DFT results

PBEsol run on tetragonal rutile-type tin dioxide, neutral tin vacancy defect, under +3% of biaxial strain in the (001) plane, 24-atom cell finished: net spin magnetic moment per cell = 3.999 μB, maximum site-projected spin moment = 0.605 μB
PW91 run on NiO (nickel oxide) (space group R-3m, rhombohedral), copper substituting for nickel, 1 in 14 finished: net spin magnetic moment per cell = 1 μB, maximum site-projected spin moment = 1.324 μB
PBE+D3(BJ) run on ordered Mg0.5Cd0.5Cl2 (space group C2/m, monoclinic), lithium substituting for cadmium, 1 in 6 (remark: doubtful: the moment doesn't fit the electron count, so bands are partly filled on this k-mesh) finished: net spin magnetic moment per cell = 0.854 μB, maximum site-projected spin moment = 0.060 μB
LDA run on K2GeAs2 (space group C2/c, monoclinic), tin substituting for arsenic, 1 in 12 finished: net spin magnetic moment per cell = 1 μB, maximum site-projected spin moment = 0.163 μB
PBEsol run on Mg4GeSiO8 (space group I-4), neutral Mg vacancy, 28-atom cell finished: net spin magnetic moment per cell = 2 μB, maximum site-projected spin moment = 0.280 μB
r²SCAN run on ordered Sn0.125Ge0.25Si0.625 (space group R3m, rhombohedral), neutral tin vacancy defect, 32-atom cell (remark: doubtful: the moment doesn't fit the electron count, so bands are partly filled on this k-mesh) finished: net spin magnetic moment per cell = 1.026 μB, maximum site-projected spin moment = 0.141 μB
PBEsol run on MgLu2S4 (space group I41/amd, tetragonal), antimony substituting for magnesium, 1 in 4 (remark: doubtful) finished: net spin magnetic moment per cell = 0.364 μB, maximum site-projected spin moment = 0.062 μB
PBEsol run on MgZn5Se6 (space group Pmm2, orthorhombic), neutral zinc vacancy defect (site 1 of 3), 24-atom cell (remark: doubtful) finished: net spin magnetic moment per cell = 0.447 μB, maximum site-projected spin moment = 0.094 μB
PBEsol run on rock-salt RbF (space group Fm-3m), neutral F vacancy, 32-atom cell finished: net spin magnetic moment per cell = 0.996 μB, maximum site-projected spin moment = 0.018 μB
PBEsol run on GeSiN2O (space group P21), Al substituting for Si, 1 in 6 finished: net spin magnetic moment per cell = 1 μB, maximum site-projected spin moment = 0.143 μB
r2SCAN+D3(BJ) run on Mg3H4O5 (space group P-3m1, trigonal), bismuth substituting for magnesium (site 1 of 2), 1 in 12 finished: net spin magnetic moment per cell = 1 μB, maximum site-projected spin moment = 0.329 μB
PBEsol run on Fe3Ag (space group Pm-3m), neutral Fe vacancy, 32-atom cell (remark: doubtful) finished: net spin magnetic moment per cell = 59.7 μB
PBEsol run on GeC3O8 (space group C2, monoclinic), gallium substituting for carbon (site 2 of 2), 1 in 6 finished: net spin magnetic moment per cell = 1 μB, maximum site-projected spin moment = 0.144 μB
rVV10 run on Cu2SO4 (copper(I) sulfate) (space group Fddd, orthorhombic), neutral antisite sulfur on the copper sublattice, 28-atom cell finished: net spin magnetic moment per cell = 1 μB, maximum site-projected spin moment = 0.326 μB
rev-vdW-DF2 run on PbCdBr4 (space group P2/m, monoclinic), neutral lead vacancy defect, 24-atom cell (remark: doubtful: the moment doesn't fit the electron count, so bands are partly filled on this k-mesh) finished: net spin magnetic moment per cell = 0.644 μB, maximum site-projected spin moment = 0.045 μB
r²SCAN run on Si2GeN4 (space group P1, triclinic), neutral nitrogen vacancy defect (site 6 of 16), 28-atom cell finished: net spin magnetic moment per cell = 1 μB, maximum site-projected spin moment = 0.234 μB